First-principles data

NbTi3C2N2 (space group I4/mmm), on the lattice of HfTi3C2N2 | r²SCAN | DOS near EF (about ±0.2 eV) 0.353 states/eV per atom
L10 PtV | r²SCAN (remark: doubtful: the average over energy may be far from the value at the Fermi level itself, and can even change the other way) | DOS near EF (about ±0.2 eV) 0.621 states/eV per atom
Pt3YP (space group P4mm, No. 99), ε_biax = -1% in the (001) plane | r2SCAN+SOC | DOS near EF (about ±0.2 eV) 0.414 states/eV per atom | strain energy 3.180 meV per atom | average in-plane normal stress (+ tensile, − compressive) -3.054 GPa
PtRh2YB (space group P4/mmm, No. 123) | optB88-vdW | DOS near EF (about ±0.2 eV) 0.062 states/eV per atom
ZrIrRhIn (space group I-4m2) | r²SCAN | DOS near EF (about ±0.2 eV) 0.253 states/eV per atom | mean Fermi velocity ⟨vF⟩ 7.481 10⁵ m/s | Drude plasma energy ħω_p averaged over directions 4.798 eV | free-carrier plasma energy in the ab plane 1.775 eV | unscreened plasma frequency along c 7.923 eV | orientationally averaged ρλ figure of merit 16.94 10⁻¹⁶ Ω m²
Ba2ZnSi (space group Amm2) | LAK | DOS near EF (about ±0.2 eV) 0.425 states/eV per atom | mean Fermi velocity ⟨vF⟩ 1.736 10⁵ m/s
Y2C (space group P-3m1, No. 164) | HSE03+SOC | DOS near EF (about ±0.2 eV) 0.736 states/eV per atom | mean Fermi velocity ⟨vF⟩ 2.432 10⁵ m/s
SnNbSc (space group P4/nmm, No. 129) | r²SCAN | DOS near EF (about ±0.2 eV) 0.964 states/eV per atom | Drude plasma energy ħω_p averaged over directions 3.195 eV | free-carrier plasma energy in the ab plane 3.398 eV | unscreened plasma frequency along c 2.743 eV | orientationally averaged ρλ figure of merit 14.43 10⁻¹⁶ Ω m² | ρλ perpendicular to the c-axis 13.33 10⁻¹⁶ Ω m²
NiAuY (space group Imma, No. 74) | r²SCAN | DOS near EF (about ±0.2 eV) 0.585 states/eV per atom | Drude plasma energy ħω_p averaged over directions 3.929 eV | orientationally averaged ρλ figure of merit 14.31 10⁻¹⁶ Ω m²
HfNbC (space group P3m1, No. 156), with the lattice vectors of NbWC | MS2 | DOS near EF (about ±0.2 eV) 0.744 states/eV per atom | mean Fermi velocity ⟨vF⟩ 3.526 10⁵ m/s
Al5CoY (space group P4/mmm, No. 123), uniaxial strain ε = +2% along [100] | OFR2 | DOS near EF (about ±0.2 eV) 0.277 states/eV per atom | strain energy 3.715 meV per atom | uniaxial stress (tension positive) 3.821 GPa
GaHg2Y3 (space group P4/mmm, No. 123), with the lattice vectors of Y3Au2Ga | LDA | DOS near EF (about ±0.2 eV) 0.971 states/eV per atom
WNbCSn (space group P-3m1) | r²SCAN | DOS near EF (about ±0.2 eV) 0.538 states/eV per atom
In4NP2As (space group R3m, No. 160), under 2 GPa pressure | v2-sregTM | DOS near EF (about ±0.2 eV) 0.071 states/eV per atom
RuLaAsO (space group P4/nmm, No. 129) | mBEEF | DOS near EF (about ±0.2 eV) 0.237 states/eV per atom
MoFeTi (space group Imma, No. 74) | PBEsol | DOS near EF (about ±0.2 eV) 1.048 states/eV per atom | VRH shear modulus G 67.62 GPa | polycrystalline Young's modulus (Hill) 183.9 GPa | Hill-averaged Poisson ratio 0.360 | longitudinal sound velocity vl (polycrystalline) 6.283 km/s | vt (polycrystal) 2.938 km/s
RhBa (space group P63/mmc, No. 194) | PBEsol | DOS near EF (about ±0.2 eV) 0.629 states/eV per atom | mean Fermi velocity ⟨vF⟩ 5.240 10⁵ m/s | VRH shear modulus G 16.35 GPa | polycrystalline Young's modulus (Hill) 44.46 GPa | second-order elastic constant C11 67.03 GPa | second-order elastic constant C12 35.41 GPa
Hf4AsSnN2 (space group P-6m2) | WC | DOS near EF (about ±0.2 eV) 0.296 states/eV per atom
Cu2ScMg (space group P63/mmc, No. 194) | HSE06 | DOS near EF (about ±0.2 eV) 0.597 states/eV per atom
Li5Ni (space group P-62m), on the lattice of Li5Pd | r²SCAN | DOS near EF (about ±0.2 eV) 0.367 states/eV per atom
ScCuSi (space group P63/mmc), -0.8% biaxial strain in the (0001) plane | r²SCAN | DOS near EF (about ±0.2 eV) 0.409 states/eV per atom | strain energy 1.521 meV per atom | average in-plane normal stress (+ tensile, − compressive) -1.877 GPa
In3Pd2Pt (space group P4/mmm, No. 123) | PBEsol | DOS near EF (about ±0.2 eV) 0.369 states/eV per atom | VRH shear modulus G 29.68 GPa | polycrystalline Young's modulus (Hill) 83.35 GPa | second-order elastic constant C11 162.2 GPa | second-order elastic constant C12 137.2 GPa | second-order elastic constant C13 135.8 GPa
TiNbCN (space group P21/m) | optB88-vdW | DOS near EF (about ±0.2 eV) 0.334 states/eV per atom
PtPdF6 (space group R-3, No. 148), uniaxial strain ε = +0.5% along [0001] | OFR2 | DOS near EF (about ±0.2 eV) 1.070 states/eV per atom
GaHf2N (space group P63/mmc, No. 194) | AM05 | DOS near EF (about ±0.2 eV) 0.296 states/eV per atom
Rh2KP2 (space group I4/mmm, No. 139) | r2SCAN+SOC | DOS near EF (about ±0.2 eV) 0.294 states/eV per atom
Zn4Si (space group I4/m, No. 87), with the lattice vectors of Al4Si | HSE06 | DOS near EF (about ±0.2 eV) 0.285 states/eV per atom
Tl2Te (space group C2/m, No. 12), with the lattice vectors of In2Te | HLE17 | DOS near EF (about ±0.2 eV) 0.134 states/eV per atom
Al3PtNb2 (space group Cmmm, No. 65) | AM05 | DOS near EF (about ±0.2 eV) 0.346 states/eV per atom
Mn4SSe3 (space group Cm, No. 8), with the lattice vectors of Zn4SSe3 | r²SCAN | DOS near EF (about ±0.2 eV) 0.185 states/eV per atom | spin polarization near the Fermi level -59.79 % | maximum spin magnetic moment on a single atom 4.423 μB
MoRbTeO6 (space group P312, No. 149), uniaxial strain ε = -0.5% along [0001] | HSE06 | DOS near EF (about ±0.2 eV) 0.167 states/eV per atom
Ga5CuHf (space group P4/mmm, No. 123) | vdW-DF3-opt1 | DOS near EF (about ±0.2 eV) 0.337 states/eV per atom